First-principles data

Compound & Symmetry & System & Method & Result \\
\hline
Al3Ni2CoZr3 & - & (10-10) slab, about 12 Å thick (on the ordered crystal's own axes) & PBEsol & lattice constant a 3.505 angstrom; b-axis lattice constant 6.779 angstrom; mean nearest-neighbour distance 2.506 angstrom; thickness t measured between outermost atomic centres 10.24 angstrom \\
tetragonal CdBa2 & I4/mmm, no. 139 & (110) face, 11.9 Å film & LDA & density of states N(E) averaged over approximately E_F ± 0.2 eV 1.163 states/eV per atom \\
monoclinic NiBa4SbO8 & P2/m, no. 10 & - & TASK & maximum local spin moment 1.012 μ_B \\
NbMoN2 & Pmma & neutral N interstitial, 32-atom cell & r²SCAN & maximum host-atom displacement 0.653 angstrom \\